At the r2SCAN level, D019 Ir3W shows a density of states within about 0.2 eV of the Fermi energy of 0.516 states/eV per atom.
At the HSE06 level, BiSc2Se (10-10) [R-3m] (3.4 Å film) shows a density of states within about 0.2 eV of the Fermi energy of 0.694 states/eV per atom.
According to LDA, AlSiY [I41md] has a density of states within about 0.2 eV of the Fermi energy of 0.120 states/eV per atom.
At the PBEsol level, As2PdY (101) [P4/nmm] (11.1 Å film) shows a density of states within about 0.2 eV of the Fermi energy of 0.570 states/eV per atom.
At the PBEsol level, clinopyroxene CaFeGe2O6 (001) (7.8 Å film) shows a density of states within about 0.2 eV of the Fermi energy of 0.284 states/eV per atom, a spin polarization near the Fermi level of -93.56 % and a largest single-site spin moment (m_max) of 3.452 μB.
According to rev-vdW-DF2, the (010) surface of VHf3NbC5 [Imm2] (9.0 Å film) has a density of states within about 0.2 eV of the Fermi energy of 0.229 states/eV per atom.
At the LDA level, AgAl5 [P-3m1] shows a density of states within about 0.2 eV of the Fermi energy of 0.393 states/eV per atom.
At the PBEsol level, a (101) film of Co3Ni2Al5 (about 11 Å thick ({510} on the underlying cubic axes)) shows a density of states within about 0.2 eV of the Fermi energy of 0.553 states/eV per atom, a spin polarization near the Fermi level of -8.57 % and a largest single-site spin moment (m_max) of 1.272 μB.
According to BLYP, a (110) film of Ti3W2Zn (about 9 Å thick, with Hf for the outermost Ti) has a density of states within about 0.2 eV of the Fermi energy of 1.051 states/eV per atom.
According to BEEF-vdW, ordered Sr0.5Ca0.5Si2 [P-3m1] has a density of states within about 0.2 eV of the Fermi energy of 0.173 states/eV per atom.
At the PBEsol level, CuPdSn2 [P-3m1] shows a density of states within about 0.2 eV of the Fermi energy of 0.335 states/eV per atom, an average Fermi velocity of 10.08 10⁵ m/s, a VRH shear modulus G of 34.93 GPa, a VRH Young's modulus of 94.44 GPa, an elastic stiffness coefficient c11 of 133.7 GPa and an elastic stiffness coefficient c12 of 98.49 GPa.
According to r2SCAN, AuInSc [P-6m2] has a density of states within about 0.2 eV of the Fermi energy of 0.725 states/eV per atom and an average Fermi velocity of 4.418 10⁵ m/s.
At the MS0 level, the (010) surface of Ba5RhAu2 [Pbam] (13.4 Å film) shows a density of states within about 0.2 eV of the Fermi energy of 0.799 states/eV per atom.
According to PBEsol, the (110) surface of Ta3Nb4Rh [P4/mmm] (4.6 Å film) (remark: doubtful) has a density of states within about 0.2 eV of the Fermi energy of 1.371 states/eV per atom.
According to HSE06, the (010) surface of Sc5Bi [Cmmm] (20.9 Å film) has a density of states within about 0.2 eV of the Fermi energy of 1.323 states/eV per atom.
At the r²SCAN+SOC level, CMoTi (11-20) [R3m] (9.1 Å film) (remark: doubtful: the cells may differ in a second way, such as a distortion that only some of them made, so their differences needn't come from the stated change) shows a density of states within about 0.2 eV of the Fermi energy of 0.703 states/eV per atom.
At the BEEF-vdW level, RhV (100) [Cmmm] (17.3 Å film) shows a density of states within about 0.2 eV of the Fermi energy of 1.131 states/eV per atom.
According to HISS, the (11-20) surface of Zr2TiN [P63/mmc] (4.8 Å film) has a density of states within about 0.2 eV of the Fermi energy of 0.542 states/eV per atom.
According to WC, AgCu4 [P4/nmm] has a density of states within about 0.2 eV of the Fermi energy of 0.303 states/eV per atom.
At the LDA level, AgIn3La2 (11-20) [P3m1] (4.9 Å film) shows a density of states within about 0.2 eV of the Fermi energy of 1.125 states/eV per atom.
At the GAM level, Al2NbRhRu2 (110) [P4mm] (4.3 Å film) shows a density of states within about 0.2 eV of the Fermi energy of 0.928 states/eV per atom.
According to r2SCAN, Ni3Sn2Zr2 (11-20) [R3m] (8.7 Å film) has a density of states within about 0.2 eV of the Fermi energy of 0.729 states/eV per atom.
At the PBEsol level, Ag2Cu5 (101) [I4/mmm] (8.2 Å film) shows a density of states within about 0.2 eV of the Fermi energy of 0.318 states/eV per atom.
According to r²SCAN+rVV10, Al5BaSc4 (101) [P4/mmm] (13.6 Å film) has a density of states within about 0.2 eV of the Fermi energy of 0.631 states/eV per atom.